compound  symmetry  case  method  result  experimental value
CaLiGa3  #119  -  r2SCAN meta-GGA  lattice constant a 4.202 Å; lattice constant c 10.97 Å; density 4.393 g/cm³; mean distance to the nearest neighbour 2.669 Å; mean distance from Li to its 4 nearest neighbours 2.583 Å  -
CaIrPtSi2  #129  -  r2SCAN meta-GGA  lattice constant a 4.116 Å; lattice constant c 10.03 Å; density 9.449 g/cm³; mean distance to the nearest neighbour 2.567 Å; mean distance from Si to its 4 nearest neighbours 2.420 Å  -
Ga2TeSe  -  sheet, two layers, turned 180°, Se over Ga  r²SCAN+D3(BJ)  lattice constant a 3.917 Å; mean distance to the nearest neighbour 2.496 Å; height between the outermost atoms 13.12 Å; spacing of the two layers' centres 8.278 Å  -
SrH2S2  -  sheet, 2L, θ = 180°, H atop S  HSE06+D3  lattice constant a 4.642 Å; height between the outermost atoms 11.61 Å; spacing of the two layers' centres 6.202 Å  -
LaCoNi  #74  -  GGA-PBEsol  lattice constant a 3.934 Å; lattice constant b 8.115 Å; lattice constant c 6.824 Å; density 7.821 g/cm³; mean distance to the nearest neighbour 2.506 Å; mean distance from Ni to its 3 nearest neighbours 2.305 Å  -
Pt10InPb  #47  -  r2SCAN meta-GGA  lattice constant a 3.949 Å; lattice constant b 4.062 Å; lattice constant c 12.12 Å; density 19.41 g/cm³; mean distance to the nearest neighbour 2.797 Å; mean distance from Pt to its 12 nearest neighbours 2.839 Å  -
IrGa2  #12  -  r2SCAN meta-GGA  lattice constant a 9.133 Å; lattice constant b 3.038 Å; lattice constant c 7.329 Å; density 11.90 g/cm³; mean distance to the nearest neighbour 2.536 Å; β of the conventional cell 114.4 °  -
BaMg2AuZn  I4mm  -  r2SCAN meta-GGA  lattice constant a 4.561 Å; lattice constant c 12.27 Å; density 5.834 g/cm³; mean distance to the nearest neighbour 2.932 Å; mean distance from Zn to its 5 nearest neighbours 2.843 Å  -
zinc-blende cadmium selenide  #216  -  r2SCAN meta-GGA  lattice constant a 6.138 Å; density 5.497 g/cm³; mean distance to the nearest neighbour 2.658 Å; mean distance from Cd to its 4 nearest neighbours 2.658 Å  a = 6.05 Å (cubic, 300 K), density 5.655 g/cm³ (zincblende, 300 K)
CaCe3Se4  #65  -  GGA-PBEsol  lattice constant a 8.312 Å; lattice constant b 11.72 Å; lattice constant c 4.126 Å; density 6.412 g/cm³; mean distance to the nearest neighbour 2.914 Å; mean distance from Se to its 6 nearest neighbours 2.929 Å  -
PdPbS  #29  -  r2SCAN meta-GGA  lattice constant a 6.339 Å; lattice constant b 6.195 Å; lattice constant c 6.359 Å; density 9.195 g/cm³; mean distance to the nearest neighbour 2.534 Å; mean distance from S to its 4 nearest neighbours 2.531 Å  -
GaTeSiAs  -  sheet, bilayer, 0° twist, Te atop Si  HSE06+D3  lattice constant a 3.848 Å; mean distance to the nearest neighbour 2.453 Å; height between the outermost atoms 13.04 Å; spacing of the two layers' centres 8.277 Å  -
InBi  P4/nmm  -  GGA-PBEsol  lattice constant a 4.897 Å; lattice constant c 4.871 Å; density 9.207 g/cm³; mean distance to the nearest neighbour 3.131 Å; mean distance from Bi to its 4 nearest neighbours 3.131 Å  a = 5.015 Å (tetragonal PbO (B10) type, X-ray diffraction)
CsTmO2  #166  -  GGA-PBEsol  lattice constant a 3.481 Å; lattice constant c 20.16 Å; density 7.861 g/cm³; mean distance to the nearest neighbour 2.474 Å; mean distance from Tm to its 6 nearest neighbours 2.290 Å  -
Hf3Te2Se  R32  -  r2SCAN meta-GGA  lattice constant a 6.363 Å; lattice constant c 11.30 Å; density 10.93 g/cm³; mean distance to the nearest neighbour 2.818 Å; mean distance from Hf to its 6 nearest neighbours 2.839 Å  -
BaMg2CuIn  I4mm  -  GGA-PBEsol  lattice constant a 4.621 Å; lattice constant c 12.20 Å; density 4.646 g/cm³; mean distance to the nearest neighbour 2.886 Å; mean distance from Ba to its 16 nearest neighbours 3.680 Å  -